Simulation summary

1. Ge–Si bond cleavage in Ge(SiH3)(OH)2-SiH3 (a cluster model of SiGe) by HF2⁻ in aqueous solution, extra explicit waters: 6, etchant: 1 M, mechanism: associative: LC-ωPBE-D3(BJ)/SMD//B3LYP-D4 (remark: this method missed its lab check; the change with temperature is unreliable; ωB97M-V's barriers for Ge and SiGe are far above those from measured etch rates) log10 of the Eyring rate per bond in s⁻¹ (80 °C, 1 mol/L of etchant) -10.7
2. the aqueous cleavage of the Ge-Ge bond of GeH(OH)2-GeH3 (a cluster model of germanium) by HF2⁻ with NH4⁺, 3 further explicit waters, etchant at 1 mol/L, its parts already together, associative path: r²SCAN-D4/SMD//B3LYP-D4 (remark: this method missed its lab check; the change with temperature is unreliable; ωB97M-V's barriers for Ge and SiGe are far above those from measured etch rates) log10 of the Eyring rate per bond in s⁻¹ (80 °C, 1 mol/L of preassociated etchant) -7.6
3. Si–N bond-breaking reaction with two HF in aqueous etching of SiCN, modeled by the Si(CH3)2(NH2)-NHSiH3 cluster, 1 M pre-complexed etchant, +3 explicit H2O, associative route: r²SCAN-D4/SMD//B3LYP-D4 (remark: this method missed its lab check; the change with temperature is unreliable; ωB97M-V's Si-N barriers are far below those from measured etch rates) log10 of the Eyring rate per bond in s⁻¹ (80 °C, 1 mol/L of preassociated etchant) 7.3
4. aqueous cleavage of the Si-Si bond of SiH(OH)-Si on an edge of a ten-atom cage cut from silicon and capped with H, as on a (100) face (a cluster model of silicon) by acid hydrolysis with H3O⁺, direct mechanism with no adduct intermediate, 3 additional explicit waters, etchant concentration 1 mol/L: PBE0-D3(BJ)/SMD//B3LYP-D4 (remark: this method missed its lab check; the change with temperature is unreliable; probably too high, as the hydronium must stay beside the bond) log10 of the Eyring rate per bond in s⁻¹ (80 °C, 1 mol/L of etchant) -8.7, log10 of the Eyring rate per bond in s⁻¹ (160 °C, 1 mol/L of etchant) -6.9
5. the aqueous oxidation of the Si-Si bond of Si(OH)3-Si(SiH3)(GeH3)2 (a cluster model of SiGe) by peracetic acid, 3 further explicit waters, etchant at 1 mol/L, multistep oxidation: PBE0-D3(BJ)/SMD//B3LYP-D4 (remark: this method missed its lab check; the change with temperature is unreliable) log10 of the Eyring rate per bond in s⁻¹ (80 °C, 1 mol/L of etchant) 0.0
6. the aqueous oxidation of the Ge-Si bond of GeH(SiH3)(OH)-SiH3 (a cluster model of SiGe) by peracetic acid with HF, 3 further explicit waters, etchant at 1 mol/L, its parts already together, multistep oxidation: r²SCAN-D4/SMD//B3LYP-D4 (remark: this method missed its lab check; the change with temperature is unreliable; ωB97M-V's barriers for Ge and SiGe are far above those from measured etch rates) log10 of the Eyring rate per bond in s⁻¹ (80 °C, 1 mol/L of preassociated etchant) 3.1
7. the aqueous cleavage of the Si-C bond of SiF3-CH2Si(OH)3 (a cluster model of SiC or SiCO) by HF, 3 further explicit waters, etchant at 1 mol/L, associative path: r²SCAN-D4/SMD//B3LYP-D4 (remark: this method missed its lab check; the change with temperature is unreliable) log10 of the Eyring rate per bond in s⁻¹ (80 °C, 1 mol/L of etchant) -6.1
8. Ga–As bond cleavage in Ga(OH)2(H2O)-AsH2 (a cluster model of GaAs) by OH⁻ in aqueous solution, without additional explicit water molecules, etchant 1 mol L⁻¹, hydrolysis route: PBE0-D3(BJ)/SMD//B3LYP-D4 (remark: this method missed its lab check; the metal has fewer neighbors than in many solids, so may react far more easily than its film; the metal may hold too few waters; with so few waters the barrier may be far off; ωB97M-V's barriers on metals are below measured ones) log10 of the Eyring rate per bond in s⁻¹ (25 °C, 1 mol/L of etchant) -4.5
9. the aqueous cleavage of the Si-O bond of Si(OH)3-OCH3 (a cluster model of deposited SiO2) by H3PO4, 3 further explicit waters, etchant at 1 mol/L, associative path: r²SCAN-D4/SMD//B3LYP-D4 (remark: this method missed its lab check; the change with temperature is unreliable) log10 of the Eyring rate per bond in s⁻¹ (80 °C, 1 mol/L of etchant) 3.0, log10 of the Eyring rate per bond in s⁻¹ (160 °C, 1 mol/L of etchant) 2.7
10. the aqueous oxidation of the In-P bond of In(OH)2(H2O)-PH2 (a cluster model of InP) by Cl2, 3 further explicit waters, etchant at 1 mol/L, multistep oxidation: r²SCAN-D4/SMD//B3LYP-D4 (remark: this method missed its lab check; the change with temperature is unreliable; a lower path may exist; the metal has fewer neighbors than in many solids, so may react far more easily than its film; the metal may hold too few waters; ωB97M-V's barriers on metals are below measured ones) log10 of the Eyring rate per bond in s⁻¹ (80 °C, 1 mol/L of etchant) 10.9
11. Si-N cleavage reaction in the SiN_x wet etch by aqueous H3PO4 (model cluster SiF3-N(SiH3)2), extra explicit waters: 4, etchant: 1 M, mechanism: associative: r²SCAN-D4/SMD//B3LYP-D4 (remark: this method missed its lab check; the change with temperature is unreliable; ωB97M-V's Si-N barriers are far below those from measured etch rates) log10 of the Eyring rate per bond in s⁻¹ (80 °C, 1 mol/L of etchant) 7.5, log10 of the Eyring rate per bond in s⁻¹ (160 °C, 1 mol/L of etchant) 6.5
12. Si(OSiH3)3–OSiH3 + H2O (aqueous Si–O cleavage assisted by NH3, SiO2 cluster model), extra explicit waters: 3, etchant: 1 M, mechanism: associative: PBE0-D3(BJ)/SMD//B3LYP-D4 (remark: this method missed its lab check; the change with temperature is unreliable) log10 of the Eyring rate per bond in s⁻¹ (80 °C, 1 mol/L of etchant) 0.4
13. aqueous cleavage of the Si-O bond of Si(OH)3-OAl(OH)3⁻ (a cluster model of a silicate of Al) by water (helped by H3PO4), extra explicit waters: 3, etchant: 1 M, mechanism: associative: r²SCAN-D4/SMD//B3LYP-D4 (remark: this method missed its lab check; the change with temperature is unreliable; the metal has fewer neighbors than in many solids, so may react far more easily than its film; the metal may hold too few waters; forms with a further bridge, which can be much lower, were left out) log10 of the Eyring rate per bond in s⁻¹ (80 °C, 1 mol/L of etchant) 2.6, log10 of the Eyring rate per bond in s⁻¹ (160 °C, 1 mol/L of etchant) 3.6
14. H3PO4 cleavage of the Ti-N bond in Ti(NH2)3-NHTi(NH2)3, a cluster model of N-rich Ti nitride, in aqueous solution, 3 additional explicit water molecules, 1 M etchant, pathway in which the metal first binds the incoming group: ωB97M-V/SMD//B3LYP-D4 (remark: this method missed its lab check; the change with temperature is unreliable; the metal has fewer neighbors than in many solids, so may react far more easily than its film; the metal may hold too few waters; ωB97M-V's barriers on metals are below measured ones; forms with a further bridge, which can be much lower, were left out) log10 of the Eyring rate per bond in s⁻¹ (80 °C, 1 mol/L of etchant) 4.4, log10 of the Eyring rate per bond in s⁻¹ (160 °C, 1 mol/L of etchant) 6.0
15. H3O⁺-mediated hydrolytic rupture of the Ti–N bond of the oxidized titanium nitride surface model TiF3-NHTi(OH)3 in aqueous acid, explicit solvation by 3 extra waters, 1 molar etchant, hydrolytic mechanism: PBE0-D3(BJ)/SMD//B3LYP-D4 (remark: this method missed its lab check; the change with temperature is unreliable; the metal has fewer neighbors than in many solids, so may react far more easily than its film; the metal may hold too few waters; ωB97M-V's barriers on metals are below measured ones; forms with a further bridge, which can be much lower, were left out) log10 of the Eyring rate per bond in s⁻¹ (80 °C, 1 mol/L of etchant) 7.3, log10 of the Eyring rate per bond in s⁻¹ (160 °C, 1 mol/L of etchant) 8.3
16. the aqueous cleavage of the Sn-O bond of Sn(OH)3-OGa(OH)2(H2O) (a cluster model of an oxide of In, Ga, Zn or Sn, such as IGZO or ITO) by H3PO4, 3 further explicit waters, etchant at 1 mol/L, a path on which the metal first binds the new group: LC-ωPBE-D3(BJ)/SMD//B3LYP-D4 (remark: this method missed its lab check; the change with temperature is unreliable; a lower path may exist; the metal has fewer neighbors than in many solids, so may react far more easily than its film; the metal may hold too few waters; ωB97M-V's barriers on metals are below measured ones; forms with a further bridge, which can be much lower, were left out) log10 of the Eyring rate per bond in s⁻¹ (80 °C, 1 mol/L of etchant) 2.7, log10 of the Eyring rate per bond in s⁻¹ (160 °C, 1 mol/L of etchant) 4.4
17. aqueous cleavage of the Ge-O bond in Ge(GeH3)3-OGeH3 (cluster model of germanium's native oxide) by H3PO4, extra explicit waters: 3, etchant: 1 M, mechanism: associative: ωB97M-V/C-PCM//B3LYP-D4 (remark: this method missed its lab check; the change with temperature is unreliable) log10 of the Eyring rate per bond in s⁻¹ (80 °C, 1 mol/L of etchant) 0.0, log10 of the Eyring rate per bond in s⁻¹ (160 °C, 1 mol/L of etchant) 0.6
18. hydrolytic cleavage of the Si-O linkage of Si(CH2CH2CF3)(OH)2-OSiH3 in neutral water (cluster model, low-k film or silane monolayer), microsolvated by 3 additional waters, in pure water, associative channel: ωB97M-V/C-PCM//B3LYP-D4 (remark: this method missed its lab check; the change with temperature is unreliable) log10 of the Eyring rate per bond in s⁻¹ (80 °C, in pure water) -5.0, log10 of the Eyring rate per bond in s⁻¹ (160 °C, in pure water) -3.6
19. oxidation of the Si-Si bond in the silicon cluster model Si(SiH3)(OH)2-SiH3 by H2O2 in aqueous solution, 2 extra explicit H2O, [etchant] = 1 M, multistep oxidation pathway: LC-ωPBE-D3(BJ)/SMD//B3LYP-D4 (remark: this method missed its lab check; the change with temperature is unreliable) log10 of the Eyring rate per bond in s⁻¹ (80 °C, 1 mol/L of etchant) -3.6
20. Sn–O bond cleavage in Sn(CH3)(OH)2-OSn(OH)2CH3 (tin-oxo photoresist cluster model) by NH3 in aqueous solution, 3 additional explicit water molecules, 1 M etchant, pathway in which the metal first binds the incoming group: ωB97M-V/C-PCM//B3LYP-D4 (remark: this method missed its lab check; the change with temperature is unreliable; the metal has fewer neighbors than in many solids, so may react far more easily than its film; the metal may hold too few waters; ωB97M-V's barriers on metals are below measured ones; forms with a further bridge, which can be much lower, were left out) log10 of the Eyring rate per bond in s⁻¹ (80 °C, 1 mol/L of etchant) 8.8
21. OH⁻ attack on Si(OH)3-F in water leading to Si–F cleavage, no further explicit waters, etchant at 1 mol/L, associative path: r²SCAN-D4/SMD//B3LYP-D4 (remark: this method missed its lab check; the change with temperature is unreliable; with so few waters the barrier may be far off) log10 of the Eyring rate per bond in s⁻¹ (80 °C, 1 mol/L of etchant) 4.4
22. hydrolytic cleavage of the indium–antimony bond of the InSb model compound In(OH)2(H2O)-SbH2 by H3O⁺ in aqueous acid, explicit solvation by 3 extra waters, 1 molar etchant, hydrolytic mechanism: r²SCAN-D4/SMD//B3LYP-D4 (remark: this method missed its lab check; the metal has fewer neighbors than in many solids, so may react far more easily than its film; the metal may hold too few waters; ωB97M-V's barriers on metals are below measured ones) log10 of the Eyring rate per bond in s⁻¹ (25 °C, 1 mol/L of etchant) -8.8
23. Cd–Te bond cleavage in Cd(OH)(H2O)2-TeH (a cluster model of CdTe) by HF in aqueous solution, 3 additional explicit water molecules, 1 M etchant, pathway in which the metal first binds the incoming group: r²SCAN-D4/SMD//B3LYP-D4 (remark: this method missed its lab check; the change with temperature is unreliable; the metal has fewer neighbors than in many solids, so may react far more easily than its film; the metal may hold too few waters; ωB97M-V's barriers on metals are below measured ones) log10 of the Eyring rate per bond in s⁻¹ (80 °C, 1 mol/L of etchant) 2.6
24. splitting of Ga(OH)F(H2O)-OGa(OH)2(H2O) (Ga2O3 model cluster) at the Ga–O bond by H2O2 (its O–O bond remaining unbroken) under aqueous conditions, 3 additional explicit water molecules, 1 M etchant, pathway in which the metal first binds the incoming group: LC-ωPBE-D3(BJ)/SMD//B3LYP-D4 (remark: this method missed its lab check; the change with temperature is unreliable; the metal has fewer neighbors than in many solids, so may react far more easily than its film; the metal may hold too few waters; ωB97M-V's barriers on metals are below measured ones; forms with a further bridge, which can be much lower, were left out) log10 of the Eyring rate per bond in s⁻¹ (80 °C, 1 mol/L of etchant) 6.4